Simulation summary

## ordered CuIn0.5Al0.5O2 in No. 164
PBEsol results
mean electron mass: 0.52 m_e

## Hf2S3Se in Cm, sheet, 2 layers
PBE+D3(BJ) results
remark: doubtful
mean electron mass: 0.39 m_e